First-principles data

Q: What does r2SCAN meta-GGA give for Mg₂ZrAu₂Ga₂ (space group C2/m)?
A: The reflectance R at λ = 589 nm is 42.75 %, the n(589 nm) is 3.098, the optical constant k at λ = 589 nm is 2.203 and the optical constant k at λ = 193 nm is 2.011.

Q: What does r2SCAN meta-GGA give for BaPb₂PdO₄ (space group I4/mmm)?
A: The reflectance R at λ = 589 nm is 29.70 %, the n(589 nm) is 3.348, the optical constant k at λ = 589 nm is 0.381, the n(193 nm) is 1.306 and the optical constant k at λ = 193 nm is 1.911.

Task: estimate the GGA-PBEsol result for Cs₂AgCuBr₃Cl₃ (space group Fmm2).
Answer: reflectance R at λ = 589 nm 14.24 %, n(589 nm) 1.410, optical constant k at λ = 589 nm 0.877, n(193 nm) 2.194 and optical constant k at λ = 193 nm 0.595

Task: estimate the GGA-PBEsol result for Sc₂Zn₂Si (space group C2/m).
Answer: reflectance R at λ = 589 nm 49.13 %, n(589 nm) 3.206, optical constant k at λ = 589 nm 2.742, n(193 nm) 1.182 and optical constant k at λ = 193 nm 2.188

Q: What does GGA-PBEsol give for CeLuGa₂O₆ (space group R32)?
A: The reflectance R at λ = 589 nm is 15.57 %, the n(589 nm) is 2.303, the optical constant k at λ = 589 nm is 0.039, the n(193 nm) is 2.868 and the optical constant k at λ = 193 nm is 0.827.

Task: estimate the HSE06 hybrid DFT result for strontium peroxide (SrO₂) (space group Pnma).
Answer: reflectance R at λ = 589 nm 6.481 %, n(589 nm) 1.683, optical constant k at λ = 589 nm 0.000, n(193 nm) 1.848 and optical constant k at λ = 193 nm 0.159

Task: estimate the GGA-PBEsol result for Ca₃CoMnO₆ (space group R3̄c).
Answer: reflectance R at λ = 589 nm 18.20 %, n(589 nm) 2.469, optical constant k at λ = 589 nm 0.200, n(193 nm) 1.908 and optical constant k at λ = 193 nm 1.058

Q: What does r2SCAN meta-GGA give for V₅Ru (space group Cmmm) (remark: doubtful: two programs disagree under PBEsol)?
A: The reflectance R at λ = 589 nm is 61.33 %, the n(589 nm) is 3.684, the optical constant k at λ = 589 nm is 4.021, the n(193 nm) is 0.838 and the optical constant k at λ = 193 nm is 2.551.

Task: estimate the r2SCAN meta-GGA result for HfCo₄Ga₃ (space group P4/mmm).
Answer: reflectance R at λ = 589 nm 51.41 %, n(589 nm) 3.536, optical constant k at λ = 589 nm 2.921, n(193 nm) 2.001 and optical constant k at λ = 193 nm 2.165

Q: What does r2SCAN meta-GGA give for AlIn3Cu2 (space group Fmm2)?
A: The reflectance R at λ = 589 nm is 78.54 %, the n(589 nm) is 2.552, the optical constant k at λ = 589 nm is 5.912, the n(193 nm) is 0.437 and the optical constant k at λ = 193 nm is 2.036.

Q: What does OFR2 give for Sr₂As₃P₃ (space group Cm)?
A: The reflectance R at λ = 589 nm is 38.28 %, the n(589 nm) is 4.022, the optical constant k at λ = 589 nm is 0.919, the n(193 nm) is 1.535 and the optical constant k at λ = 193 nm is 2.366.

Q: What does EV93 give for I substituting for Cl (site 1 of 2) in Cs2NiBrCl5 (space group I4mm) (5% I) (remark: doubtful)?
A: The reflectance R at λ = 589 nm is 6.834 % and the n(589 nm) is 1.353.

Task: estimate the r2SCAN meta-GGA result for Pd2AlS3 (space group Cm).
Answer: reflectance R at λ = 589 nm 45.88 %, n(589 nm) 2.794, optical constant k at λ = 589 nm 2.501, n(193 nm) 2.203 and optical constant k at λ = 193 nm 1.219

Task: estimate the r2SCAN meta-GGA result for neutral Oᵢ in Ca₆PtO₈ (space group Fm3̄m) (30-atom supercell).
Answer: reflectance R at λ = 589 nm 12.99 %, n(589 nm) 2.127, optical constant k at λ = 589 nm 0.000, n(193 nm) 1.662 and optical constant k at λ = 193 nm 1.432

Q: What does TASK give for Mg2NbSb3 (space group Cmcm)?
A: The reflectance R at λ = 589 nm is 48.69 %, the optical constant k at λ = 589 nm is 2.719, the n(193 nm) is 1.491 and the optical constant k at λ = 193 nm is 2.228.

Q: What does GGA-PBEsol give for Ir2SnPb7 (space group Cm)?
A: The reflectance R at λ = 589 nm is 64.47 %, the n(589 nm) is 3.080, the optical constant k at λ = 589 nm is 4.246, the n(193 nm) is 0.690 and the optical constant k at λ = 193 nm is 2.162.

Task: estimate the BEEF-vdW result for Ca3Sb2P (space group P63).
Answer: reflectance R at λ = 589 nm 39.00 %, n(589 nm) 3.991, optical constant k at λ = 589 nm 1.124, n(193 nm) 1.188 and optical constant k at λ = 193 nm 2.037

Q: What does r2SCAN-L give for SrPbH₆ (space group R3̄)?
A: The reflectance R at λ = 589 nm is 29.40 %, the n(589 nm) is 3.229, the optical constant k at λ = 589 nm is 0.641, the n(193 nm) is 1.855 and the optical constant k at λ = 193 nm is 1.638.

Task: estimate the GGA-PBEsol result for TiNiCo₂Al₁₀ (space group I4/mmm).
Answer: reflectance R at λ = 589 nm 51.72 %, n(589 nm) 3.751, optical constant k at λ = 589 nm 2.917, n(193 nm) 0.888 and optical constant k at λ = 193 nm 2.653

Q: What does r2SCAN meta-GGA give for Nb2V3Ru (space group Cmmm)?
A: The reflectance R at λ = 589 nm is 64.20 %, the n(193 nm) is 0.988 and the optical constant k at λ = 193 nm is 2.722.

Task: estimate the GGA-PBEsol result for cubic mercury telluride (space group F4̄3m).
Answer: reflectance R at λ = 589 nm 37.99 %, n(589 nm) 2.995, optical constant k at λ = 589 nm 1.833, n(193 nm) 1.176 and optical constant k at λ = 193 nm 2.087
As measured, it has a refractive index of 3.7.

Q: What does r2SCAN meta-GGA give for neutral In(Hf) in Hf₂In₄Ga (space group P4/mbm) (28-atom supercell)?
A: The reflectance R at λ = 589 nm is 58.46 %, the n(589 nm) is 3.692, the optical constant k at λ = 589 nm is 3.679, the n(193 nm) is 0.838 and the optical constant k at λ = 193 nm is 2.458.

Task: estimate the r2SCAN meta-GGA result for Zr₃TiN₄H₄ (space group I4mm).
Answer: reflectance R at λ = 589 nm 31.53 %, n(589 nm) 3.515, optical constant k at λ = 589 nm 0.387, n(193 nm) 2.464 and optical constant k at λ = 193 nm 1.829

Q: What does r2SCAN meta-GGA give for Cs₂LiAgBr₂Cl₂ (space group Pmm2)?
A: The reflectance R at λ = 589 nm is 8.010 %, the n(589 nm) is 1.790, the optical constant k at λ = 589 nm is 0.000, the n(193 nm) is 2.251 and the optical constant k at λ = 193 nm is 0.274.